{"formula": "bare rutile TiO2(110)", "case": "ordered monolayer of the phosphonic acid C12H24F3O3P (R-PO(OH)2 → RPO3H* + H*, R = 12,12,12-trifluorododecyl, H* on a surface anion), 3.92 molecules per nm², 3 per cell", "xc": "r2SCAN+rVV10 on rev-vdW-DF2 geometries", "remark": "this kind of calculation missed its lab check; sensitive to the slab's thickness; such changes were mostly too negative; not every molecule is bonded to the surface; protons moved, so the layer isn't quite the equation's product", "change in work function after coating, taken as the vacuum-level step with band bending neglected [eV]": -0.23}
{"formula": "cubic aluminum arsenide", "case": "Al-site vacancy complexed with a Si substitutional on Al, charge -2, atom: As with 1 Si at 2.33 Å and 2 Al at 2.46 Å, 2.3 Å from the defect", "xc": "DFT-r2SCAN", "remark": "leaves out electrons in basins with no nucleus", "ground-state Bader charge of As [e]": -1.35, "As Bader charge variation ΔQ with respect to the perfect lattice [e]": 0.64}